Simulation summary

trigonal Bi$_2$In$_2$Se$_5$ [#164] | r2SCAN+rVV10 | magnetic moment 0.00 μB/atom
orthorhombic Ca$_2$Cl$_3$GeLaS$_4$ [#36] | r2SCAN meta-GGA | magnetic moment 0.00 μB/atom
orthorhombic SrB$_2$O$_4$ (strontium metaborate) [#60] | HSE06 hybrid DFT | magnetic moment 0.00 μB/atom
KS9 [C2/c] | r2SCAN+rVV10 | magnetic moment 0.00 μB/atom
Pt4GaAlGe2 [Pm] | r2SCAN meta-GGA | magnetic moment 0.00 μB/atom
orthorhombic CCl$_8$Zr$_3$ [#69] | r2SCAN meta-GGA | magnetic moment 0.00 μB/atom
hexagonal Hf$_3$Te$_4$ [#176] | r2SCAN+rVV10 | magnetic moment 0.00 μB/atom
monoclinic Ba$_2$NiO$_6$Pt [#11] | r2SCAN meta-GGA | magnetic moment 0.00 μB/atom